Calculated properties

r2SCAN run on ZrNbO₄ in I4₁md finished: nearest neighbours (Nb–O) = 2.02 Å, nearest neighbours (Zr–O) = 2.07 Å
r2SCAN run on α-gallium orthophosphate finished: nearest neighbours (P–O) = 1.53 Å, nearest neighbours (Ga–O) = 1.82 Å
r2SCAN run on Mn₂Al₃ in P4₁32 finished: nearest neighbours (Mn–Mn) = 2.45 Å, nearest neighbours (Mn–Al) = 2.68 Å
r2SCAN run on perovskite barium tin oxide finished: nearest neighbours (Sn–O) = 2.07 Å, nearest neighbours (Ba–O) = 2.92 Å
r2SCAN+rVV10 run on Ca₂NiZn in R3m finished: nearest neighbours (Ni–Zn) = 2.37 Å, nearest neighbours (Ca–Ni) = 3.03 Å, nearest neighbours (Ca–Zn) = 3.03 Å
r2SCAN+rVV10 run on ThS₂Cl₂ in C2/m finished: nearest neighbours (S–S) = 2.09 Å, nearest neighbours (Th–Cl) = 2.78 Å
r2SCAN run on Ag₂MgGeS₄ in I-4 finished: nearest neighbours (Ge–S) = 2.23 Å, nearest neighbours (Mg–S) = 2.44 Å, nearest neighbours (Ag–S) = 2.54 Å
r2SCAN+rVV10 run on silicon monotelluride in R-3m finished: nearest neighbours (Si–Te) = 2.67 Å
r2SCAN+rVV10 run on Nb₃TeCl₇ in P-3m1 finished: nearest neighbours (Nb–Cl) = 2.42 Å, nearest neighbours (Nb–Te) = 2.71 Å
r2SCAN run on Ca2FePtO6 in P21/c finished: nearest neighbours (Fe–O) = 1.90 Å, nearest neighbours (Pt–O) = 2.00 Å, nearest neighbours (Ca–O) = 2.31 Å
r2SCAN run on beta-tungsten oxide (W₁₀O₂₉) finished: nearest neighbours (W–O) = 1.74 Å
r2SCAN+rVV10 run on SrCu in P6₃/mmc finished: nearest neighbours (Cu–Cu) = 2.47 Å, nearest neighbours (Sr–Cu) = 3.17 Å